{"formula": "As6 Sn2 Sr5 (100)", "sg": "Pbam", "xc": "DFT-r2SCAN", "E_vac − E_VBM [eV]": 3.0}
{"formula": "Cu2 Mg1 Sn1 Te4 (001)", "sg": "I-42m", "xc": "r²SCAN+rVV10", "E_vac − E_VBM [eV]": 4.9}
{"formula": "Mn3 Te4 Zn1 (100)", "sg": "P-43m", "xc": "r²SCAN+rVV10", "E_vac − E_VBM [eV]": 5.8}
{"formula": "Ba2 O4 Ti1 (001)", "sg": "I4/mmm", "xc": "DFT-r2SCAN", "E_vac − E_VBM [eV]": 3.4}
{"formula": "Y3O4Br", "sg": "Cmcm", "case": "(110) surface", "xc": "DFT-r2SCAN", "E_vac − E_VBM [eV]": 6.2}
{"formula": "LiSCN", "sg": "Pnma", "case": "(011) surface", "xc": "DFT-r2SCAN", "E_vac − E_VBM [eV]": 6.3}
{"formula": "As1 Te2 (20-1)", "sg": "C2/m", "xc": "r²SCAN+D4", "E_vac − E_VBM [eV]": 4.5}
{"formula": "Cr1 Ge1 O6 Sb1 (110)", "sg": "P4_2nm", "xc": "r²SCAN+U", "E_vac − E_VBM [eV]": 6.8}
{"formula": "Mg5CdS6", "sg": "C2/m", "case": "(10-1) surface", "xc": "r²SCAN+rVV10", "E_vac − E_VBM [eV]": 5.5}
{"formula": "zinc blende ZnSe (110)", "xc": "DFT-r2SCAN", "E_vac − E_VBM [eV]": 6.0, "measured": "ionisation energy = 6.82 eV ((110) face, photothreshold)"}
{"formula": "Al1 As3 In2 (116)", "sg": "I-4m2", "xc": "r²SCAN+rVV10", "E_vac − E_VBM [eV]": 5.3}
{"formula": "Ca1 Ge1 Sr1 (100)", "sg": "Pnma", "xc": "r²SCAN+rVV10", "E_vac − E_VBM [eV]": 2.3}
{"formula": "Sc1 Te2 (101)", "sg": "Pnma", "xc": "r²SCAN+rVV10", "E_vac − E_VBM [eV]": 5.1}
{"formula": "Ir1 O6 Sr4 (11-20)", "sg": "R-3c", "xc": "DFT-r2SCAN", "E_vac − E_VBM [eV]": 2.4}
{"formula": "monoclinic FeAsO4 (011)", "xc": "r²SCAN+U", "E_vac − E_VBM [eV]": 7.6}
{"formula": "orthorhombic LaScO3 (100)", "sg": "Pnma", "xc": "DFT-r2SCAN", "E_vac − E_VBM [eV]": 5.8}
{"formula": "Ca1 Cu2 O8 V2 (001)", "sg": "P2_1/c", "xc": "DFT-r2SCAN", "E_vac − E_VBM [eV]": 5.5}
{"formula": "Cs1 F3 In1 (111)", "sg": "Fm-3m", "xc": "DFT-r2SCAN", "E_vac − E_VBM [eV]": 5.1}
{"formula": "ScInN2", "sg": "Pna21", "case": "(100) surface", "xc": "DFT-r2SCAN", "E_vac − E_VBM [eV]": 4.5}
{"formula": "B4 Ca1 S7 (010)", "sg": "Pmn2_1", "xc": "DFT-r2SCAN", "E_vac − E_VBM [eV]": 5.3}
{"formula": "Ge1 O6 Te1 Zn1 (0001)", "sg": "P312", "xc": "DFT-r2SCAN", "E_vac − E_VBM [eV]": 7.9}
{"formula": "As7 Ge4 In1 Rb2 (100)", "sg": "Pmn2_1", "xc": "r²SCAN+rVV10", "E_vac − E_VBM [eV]": 3.7}
{"formula": "Pb3Fe2Te2O12", "sg": "Cc", "case": "(010) surface", "xc": "DFT-r2SCAN", "E_vac − E_VBM [eV]": 5.9}
{"formula": "ordered Mg0.5Hg0.5O (01-12)", "sg": "R-3m", "xc": "DFT-r2SCAN", "E_vac − E_VBM [eV]": 6.1}
{"formula": "K4(CO3)2·3H2O (041)", "sg": "C2/c", "xc": "DFT-r2SCAN", "E_vac − E_VBM [eV]": 4.1}
{"formula": "Ba1 I6 K4 (130)", "sg": "Cmcm", "xc": "r²SCAN+rVV10", "E_vac − E_VBM [eV]": 5.6}
{"formula": "Al4 O7 Sn1 (210)", "sg": "Pmn2_1", "xc": "DFT-r2SCAN", "E_vac − E_VBM [eV]": 6.7}
{"formula": "Bi2 Ni1 O6 (110)", "sg": "P4_2/mnm", "xc": "r²SCAN+U+rVV10", "E_vac − E_VBM [eV]": 6.9}
{"formula": "GdB2O4(OH)", "sg": "P21/c", "case": "(100) surface", "xc": "DFT-r2SCAN", "E_vac − E_VBM [eV]": 6.8}
{"formula": "CoMn2O4", "sg": "I41/amd", "case": "(001) surface", "xc": "r²SCAN+U", "E_vac − E_VBM [eV]": 5.2}
{"formula": "ZrGeTe4", "sg": "Cmc21", "case": "(010) surface", "xc": "r²SCAN+rVV10", "E_vac − E_VBM [eV]": 4.9}
{"formula": "F2 La2 O1 Se1 (10-14)", "sg": "R-3m", "xc": "DFT-r2SCAN", "E_vac − E_VBM [eV]": 5.2}